Simulation summary

ordered Mg1.5Zn0.5Au [No. 123], point defect V_Mg^{0} (next to 4 Au, 6 Mg and 4 Zn), simulation box of 24 atoms | PBEsol | density of states within about 0.4 eV of the Fermi energy: 0.281 states/eV per atom
NbRuCoAg [Pmmm], Au substituting for Co, 1 in 8 | r2SCAN | density of states within about 0.4 eV of the Fermi energy: 0.565 states/eV per atom | degree of spin polarisation around EF: -15.04 % | total magnetization of the cell: 6.699 μB | max. atomic spin moment ms: 1.644 μB
CuSiY [No. 129], point defect In_Si, 1 out of 8 | PBEsol | density of states within about 0.4 eV of the Fermi energy: 0.455 states/eV per atom
Y10Ga3Sb3 [P-62m] | vdW-DF2 | density of states within about 0.4 eV of the Fermi energy: 0.820 states/eV per atom
CuNb2Ti [No. 99], point defect Ti_Nb^{0} (next to 4 Cu, 8 Nb and 2 Ti), simulation box of 32 atoms | HSE06 | density of states within about 0.4 eV of the Fermi energy: 0.778 states/eV per atom
Ga4Zr5 [No. 193], point defect Ta_Zr (14-fold site), 1 out of 20 | PBEsol | density of states within about 0.4 eV of the Fermi energy: 0.872 states/eV per atom
SrCu3 [C2/m], Ba substituting for Sr (20-fold site), 1 in 9 | r2SCAN+D3(BJ) | density of states within about 0.4 eV of the Fermi energy: 0.443 states/eV per atom
CuSr [No. 62], point defect V_Sr^{0} (site 2 of 2), simulation box of 32 atoms | HSE12 | density of states within about 0.4 eV of the Fermi energy: 0.451 states/eV per atom
GaSiV4 [No. 123] | PBEsol | density of states within about 0.4 eV of the Fermi energy: 0.796 states/eV per atom
AuCu14Rh [No. 38], point defect V_Cu^{0} (site 7 of 7), simulation box of 48 atoms | SG4 | density of states within about 0.4 eV of the Fermi energy: 0.404 states/eV per atom
Y3Pd2Zn [P-3m1], neutral Y vacancy (next to 4 Pd and 4 Zn), 36-atom cell | optB88-vdW | density of states within about 0.4 eV of the Fermi energy: 0.727 states/eV per atom
Mg2Ni3Sc3 [No. 193], point defect V_Mg^{0}, simulation box of 32 atoms | r2SCAN+rVV10 | density of states within about 0.4 eV of the Fermi energy: 0.747 states/eV per atom
Ge3Ni5 [No. 193], point defect Ni_i^{0}, simulation box of 32 atoms | HSE06 | density of states within about 0.4 eV of the Fermi energy: 0.298 states/eV per atom
super-Cmcm InSb, point defect Y_In (site 1 of 2), 1 out of 12 | rMS-RPBEl | density of states within about 0.4 eV of the Fermi energy: 0.384 states/eV per atom
LaMn3Ge2 [P63/mmc], Cu substituting for Mn (7-fold site), 16.7% Cu | r2SCAN+rVV10 | density of states within about 0.4 eV of the Fermi energy: 0.756 states/eV per atom | degree of spin polarisation around EF: -42.50 % | total magnetization of the cell: 18.73 μB | max. atomic spin moment ms: 4.149 μB
Ag5Cu4 [No. 107] | HSE12 | density of states within about 0.4 eV of the Fermi energy: 0.221 states/eV per atom
Ca2IrPd3Sn4 [P-4m2], In substituting for Sn (site 1 of 3), 1 in 16 | HSE06 | density of states within about 0.4 eV of the Fermi energy: 0.361 states/eV per atom
ordered Sr0.25Ca0.75Cu [No. 156], point defect Sc_Ca (site 3 of 3), 1 out of 12 | HSE06 | density of states within about 0.4 eV of the Fermi energy: 0.534 states/eV per atom
IrMnO4 [No. 109] | PBEsol | density of states within about 0.4 eV of the Fermi energy: 0.447 states/eV per atom | max. atomic spin moment ms: 2.226 μB
MoSi2-type AlAu2 | r2SCAN | density of states within about 0.4 eV of the Fermi energy: 0.223 states/eV per atom
Li2SrAg2P2 [R-3m], Si substituting for P, 1 in 8 | r2SCAN | density of states within about 0.4 eV of the Fermi energy: 0.124 states/eV per atom
AlCNb2 MAX phase [No. 194], point defect Ni_Al, 1 out of 8 | optB88-vdW | density of states within about 0.4 eV of the Fermi energy: 0.465 states/eV per atom
AlBaPdSi2 [No. 119], point defect K_Ba, 1 out of 5 | TM | density of states within about 0.4 eV of the Fermi energy: 0.294 states/eV per atom
SiTi3 [No. 223] | HSE06 | density of states within about 0.4 eV of the Fermi energy: 1.075 states/eV per atom
MgNi4Al8 [C2/m], neutral Ni-on-Al antisite (10-fold site), 26-atom cell | PBEsol | density of states within about 0.4 eV of the Fermi energy: 0.382 states/eV per atom
Mg5Zn4 [No. 139], point defect In_Zn, 1 out of 12 | LDA | density of states within about 0.4 eV of the Fermi energy: 0.357 states/eV per atom
C14 Os2Yb, point defect Lu_Yb, 1 out of 12 | r2SCAN (remark: doubtful) | density of states within about 0.4 eV of the Fermi energy: 2.785 states/eV per atom
B4Mn [No. 58] | HSE06 | density of states within about 0.4 eV of the Fermi energy: 0.063 states/eV per atom | degree of spin polarisation around EF: -15.59 % | max. atomic spin moment ms: 0.791 μB
MgAu6In [P-6m2], neutral O interstitial, 24-atom cell | PBEsol | density of states within about 0.4 eV of the Fermi energy: 0.286 states/eV per atom
CHf6N6Zr [No. 8], point defect P_N (site 2 of 6), 1 out of 18 | r2SCAN | density of states within about 0.4 eV of the Fermi energy: 0.273 states/eV per atom
MgTiPtPd [F-43m], neutral Pt-on-Pd antisite, 32-atom cell | PBEsol | density of states within about 0.4 eV of the Fermi energy: 0.772 states/eV per atom
Ba2NiSi3 [No. 189], point defect Ge_Si (site 1 of 2), 1 out of 18 | HSE06 | density of states within about 0.4 eV of the Fermi energy: 0.280 states/eV per atom